{"formula": "ZrMn2CP", "sg": "Cmcm, No. 63", "xc": "r2SCAN", "Drude plasma frequency [eV]": 2.19, "Fermi velocity v_F (rms) [×10⁵ m/s]": 2.11, "product of electrical resistivity ρ and carrier mean free path λ [×10⁻¹⁶ Ω m²]": 24.4, "lowest Drude plasma frequency [eV]": 1.60, "Drude plasma energy (maximum over directions) [eV]": 2.67, "electrical resistivity times electron mean free path (ρ·λ) for transport along the best axis [×10⁻¹⁶ Ω m²]": 16.8}
{"formula": "ScZr2Ru", "sg": "Immm, No. 71", "xc": "r2SCAN", "Drude plasma frequency [eV]": 4.08, "Fermi velocity v_F (rms) [×10⁵ m/s]": 4.63, "product of electrical resistivity ρ and carrier mean free path λ [×10⁻¹⁶ Ω m²]": 14.3, "lowest Drude plasma frequency [eV]": 3.81, "Drude plasma energy (maximum over directions) [eV]": 4.53, "electrical resistivity times electron mean free path (ρ·λ) for transport along the best axis [×10⁻¹⁶ Ω m²]": 11.6}
{"formula": "CeNi2Al5", "sg": "Immm, No. 71", "xc": "r2SCAN", "Drude plasma frequency [eV]": 3.74, "Fermi velocity v_F (rms) [×10⁵ m/s]": 4.83, "product of electrical resistivity ρ and carrier mean free path λ [×10⁻¹⁶ Ω m²]": 18.4, "lowest Drude plasma frequency [eV]": 3.39, "Drude plasma energy (maximum over directions) [eV]": 4.26, "electrical resistivity times electron mean free path (ρ·λ) for transport along the best axis [×10⁻¹⁶ Ω m²]": 14.3}
{"formula": "Sr4YSe5", "sg": "I4/m", "xc": "r²SCAN+rVV10", "Drude plasma frequency [eV]": 2.61, "Fermi velocity v_F (rms) [×10⁵ m/s]": 5.32, "product of electrical resistivity ρ and carrier mean free path λ [×10⁻¹⁶ Ω m²]": 40.0, "lowest Drude plasma frequency [eV]": 2.43, "Drude plasma energy (maximum over directions) [eV]": 2.92, "electrical resistivity times electron mean free path (ρ·λ) for transport along the best axis [×10⁻¹⁶ Ω m²]": 32.7}
{"formula": "YHfCu10", "sg": "Pmmm", "xc": "r2SCAN", "Drude plasma frequency [eV]": 5.00, "Fermi velocity v_F (rms) [×10⁵ m/s]": 4.67, "product of electrical resistivity ρ and carrier mean free path λ [×10⁻¹⁶ Ω m²]": 9.91, "lowest Drude plasma frequency [eV]": 4.23, "Drude plasma energy (maximum over directions) [eV]": 6.24, "electrical resistivity times electron mean free path (ρ·λ) for transport along the best axis [×10⁻¹⁶ Ω m²]": 6.74}
{"formula": "HfTaCo", "sg": "Ima2, No. 46", "xc": "r2SCAN", "Drude plasma frequency [eV]": 2.58, "Fermi velocity v_F (rms) [×10⁵ m/s]": 2.12, "product of electrical resistivity ρ and carrier mean free path λ [×10⁻¹⁶ Ω m²]": 17.7, "lowest Drude plasma frequency [eV]": 2.20, "Drude plasma energy (maximum over directions) [eV]": 2.81, "electrical resistivity times electron mean free path (ρ·λ) for transport along the best axis [×10⁻¹⁶ Ω m²]": 14.9}
{"formula": "LaNiIrSnP", "sg": "P4/nmm, No. 129", "xc": "r2SCAN", "Drude plasma frequency [eV]": 3.41, "Fermi velocity v_F (rms) [×10⁵ m/s]": 4.61, "product of electrical resistivity ρ and carrier mean free path λ [×10⁻¹⁶ Ω m²]": 21.1, "lowest Drude plasma frequency [eV]": 3.11, "Drude plasma energy (maximum over directions) [eV]": 3.54, "electrical resistivity times electron mean free path (ρ·λ) for transport along the best axis [×10⁻¹⁶ Ω m²]": 19.3}
{"formula": "YCm5N6", "sg": "C2/m, No. 12", "xc": "r2SCAN", "Drude plasma frequency [eV]": 1.74, "Fermi velocity v_F (rms) [×10⁵ m/s]": 4.73, "product of electrical resistivity ρ and carrier mean free path λ [×10⁻¹⁶ Ω m²]": 81.6, "lowest Drude plasma frequency [eV]": 1.73, "Drude plasma energy (maximum over directions) [eV]": 1.75, "electrical resistivity times electron mean free path (ρ·λ) for transport along the best axis [×10⁻¹⁶ Ω m²]": 80.7}
{"formula": "Hf4Nb2Ga3C3", "sg": "C2/c", "xc": "r2SCAN", "Drude plasma frequency [eV]": 2.67, "Fermi velocity v_F (rms) [×10⁵ m/s]": 3.53, "product of electrical resistivity ρ and carrier mean free path λ [×10⁻¹⁶ Ω m²]": 27.8, "lowest Drude plasma frequency [eV]": 2.19, "Drude plasma energy (maximum over directions) [eV]": 2.92, "electrical resistivity times electron mean free path (ρ·λ) for transport along the best axis [×10⁻¹⁶ Ω m²]": 25.1}
{"formula": "Y6C2Bi3", "sg": "I4/mmm, No. 139", "xc": "r²SCAN+rVV10", "Drude plasma frequency [eV]": 1.95, "Fermi velocity v_F (rms) [×10⁵ m/s]": 3.46, "product of electrical resistivity ρ and carrier mean free path λ [×10⁻¹⁶ Ω m²]": 47.2, "lowest Drude plasma frequency [eV]": 0.82, "Drude plasma energy (maximum over directions) [eV]": 2.32, "electrical resistivity times electron mean free path (ρ·λ) for transport along the best axis [×10⁻¹⁶ Ω m²]": 33.9}
{"formula": "Ba2PtBi2", "sg": "C2/m, No. 12", "xc": "r²SCAN+rVV10", "Drude plasma frequency [eV]": 2.35, "Fermi velocity v_F (rms) [×10⁵ m/s]": 4.37, "product of electrical resistivity ρ and carrier mean free path λ [×10⁻¹⁶ Ω m²]": 41.4, "lowest Drude plasma frequency [eV]": 1.29, "Drude plasma energy (maximum over directions) [eV]": 3.43, "electrical resistivity times electron mean free path (ρ·λ) for transport along the best axis [×10⁻¹⁶ Ω m²]": 20.4}
{"formula": "Sc4Rh5Zn", "sg": "P4/mmm, No. 123", "xc": "r2SCAN", "Drude plasma frequency [eV]": 4.06, "Fermi velocity v_F (rms) [×10⁵ m/s]": 6.25, "product of electrical resistivity ρ and carrier mean free path λ [×10⁻¹⁶ Ω m²]": 20.3, "lowest Drude plasma frequency [eV]": 3.91, "Drude plasma energy (maximum over directions) [eV]": 4.35, "electrical resistivity times electron mean free path (ρ·λ) for transport along the best axis [×10⁻¹⁶ Ω m²]": 18.1}
{"formula": "HfZrCuZn", "sg": "P4mm, No. 99", "xc": "r2SCAN", "Drude plasma frequency [eV]": 2.82, "Fermi velocity v_F (rms) [×10⁵ m/s]": 2.73, "product of electrical resistivity ρ and carrier mean free path λ [×10⁻¹⁶ Ω m²]": 20.3, "lowest Drude plasma frequency [eV]": 2.71, "Drude plasma energy (maximum over directions) [eV]": 3.04, "electrical resistivity times electron mean free path (ρ·λ) for transport along the best axis [×10⁻¹⁶ Ω m²]": 18.3}
{"formula": "L12 HfAl3", "sg": "Pm-3m, No. 221", "xc": "r2SCAN", "Drude plasma frequency [eV]": 7.38, "Fermi velocity v_F (rms) [×10⁵ m/s]": 9.48, "product of electrical resistivity ρ and carrier mean free path λ [×10⁻¹⁶ Ω m²]": 9.00}
{"formula": "Co2NiIr2", "sg": "P-1, No. 2", "xc": "r2SCAN", "Drude plasma frequency [eV]": 3.43, "Fermi velocity v_F (rms) [×10⁵ m/s]": 2.38, "product of electrical resistivity ρ and carrier mean free path λ [×10⁻¹⁶ Ω m²]": 11.1, "lowest Drude plasma frequency [eV]": 2.84, "Drude plasma energy (maximum over directions) [eV]": 3.76, "electrical resistivity times electron mean free path (ρ·λ) for transport along the best axis [×10⁻¹⁶ Ω m²]": 9.07}
{"formula": "Rb4KHg3F12", "sg": "Im-3m", "xc": "r2SCAN", "Drude plasma frequency [eV]": 1.23, "Fermi velocity v_F (rms) [×10⁵ m/s]": 1.93, "product of electrical resistivity ρ and carrier mean free path λ [×10⁻¹⁶ Ω m²]": 67.6, "current spin polarisation P [%]": -100}
{"formula": "La3BiPN", "sg": "P2_1/m, No. 11", "xc": "r²SCAN+rVV10", "Drude plasma frequency [eV]": 0.55, "Fermi velocity v_F (rms) [×10⁵ m/s]": 3.42, "product of electrical resistivity ρ and carrier mean free path λ [×10⁻¹⁶ Ω m²]": 625, "lowest Drude plasma frequency [eV]": 0.11, "Drude plasma energy (maximum over directions) [eV]": 0.88, "electrical resistivity times electron mean free path (ρ·λ) for transport along the best axis [×10⁻¹⁶ Ω m²]": 269}
{"formula": "Ta4W2Al3C3", "sg": "C2/c, No. 15", "xc": "r2SCAN", "Drude plasma frequency [eV]": 3.86, "Fermi velocity v_F (rms) [×10⁵ m/s]": 5.13, "product of electrical resistivity ρ and carrier mean free path λ [×10⁻¹⁶ Ω m²]": 18.4, "lowest Drude plasma frequency [eV]": 2.10, "Drude plasma energy (maximum over directions) [eV]": 4.55, "electrical resistivity times electron mean free path (ρ·λ) for transport along the best axis [×10⁻¹⁶ Ω m²]": 13.9}
{"formula": "Y2ScRh4Ge3", "sg": "P-4m2, No. 115", "xc": "r2SCAN", "Drude plasma frequency [eV]": 3.39, "Fermi velocity v_F (rms) [×10⁵ m/s]": 4.06, "product of electrical resistivity ρ and carrier mean free path λ [×10⁻¹⁶ Ω m²]": 18.4, "lowest Drude plasma frequency [eV]": 2.98, "Drude plasma energy (maximum over directions) [eV]": 3.57, "electrical resistivity times electron mean free path (ρ·λ) for transport along the best axis [×10⁻¹⁶ Ω m²]": 16.0}
{"formula": "Nb12ZnSn3", "sg": "Pmmm, No. 47", "xc": "r2SCAN", "Drude plasma frequency [eV]": 2.95, "Fermi velocity v_F (rms) [×10⁵ m/s]": 2.05, "product of electrical resistivity ρ and carrier mean free path λ [×10⁻¹⁶ Ω m²]": 12.7, "lowest Drude plasma frequency [eV]": 2.88, "Drude plasma energy (maximum over directions) [eV]": 3.06, "electrical resistivity times electron mean free path (ρ·λ) for transport along the best axis [×10⁻¹⁶ Ω m²]": 12.2}
{"formula": "YScMgAl", "sg": "F-43m, No. 216", "xc": "r2SCAN", "Drude plasma frequency [eV]": 3.14, "Fermi velocity v_F (rms) [×10⁵ m/s]": 3.80, "product of electrical resistivity ρ and carrier mean free path λ [×10⁻¹⁶ Ω m²]": 19.6}
{"formula": "Sr2AgTe3", "sg": "Cmcm, No. 63", "xc": "r²SCAN+rVV10", "Drude plasma frequency [eV]": 1.84, "Fermi velocity v_F (rms) [×10⁵ m/s]": 2.59, "product of electrical resistivity ρ and carrier mean free path λ [×10⁻¹⁶ Ω m²]": 39.5, "lowest Drude plasma frequency [eV]": 1.34, "Drude plasma energy (maximum over directions) [eV]": 2.19, "electrical resistivity times electron mean free path (ρ·λ) for transport along the best axis [×10⁻¹⁶ Ω m²]": 29.4}
{"formula": "Mn2ZnN", "sg": "Cmcm, No. 63", "xc": "r2SCAN", "Drude plasma frequency [eV]": 2.81, "Fermi velocity v_F (rms) [×10⁵ m/s]": 3.50, "product of electrical resistivity ρ and carrier mean free path λ [×10⁻¹⁶ Ω m²]": 23.4, "lowest Drude plasma frequency [eV]": 2.64, "Drude plasma energy (maximum over directions) [eV]": 3.10, "electrical resistivity times electron mean free path (ρ·λ) for transport along the best axis [×10⁻¹⁶ Ω m²]": 21.8}
{"formula": "Dy2Zn17", "sg": "R-3m", "xc": "r2SCAN", "Drude plasma frequency [eV]": 4.43, "Fermi velocity v_F (rms) [×10⁵ m/s]": 7.58, "product of electrical resistivity ρ and carrier mean free path λ [×10⁻¹⁶ Ω m²]": 19.7, "lowest Drude plasma frequency [eV]": 4.36, "Drude plasma energy (maximum over directions) [eV]": 4.58, "electrical resistivity times electron mean free path (ρ·λ) for transport along the best axis [×10⁻¹⁶ Ω m²]": 19.0}